Computed values

PBEsol predicts that Co₃AuNi₄ (Cm) has a mean density of states in a window of roughly ±0.2 eV centred on E_F of 1.211 states/eV per atom, a spin polarization around the Fermi energy of -73.52 % and a maximum local spin moment of 1.788 μ_B.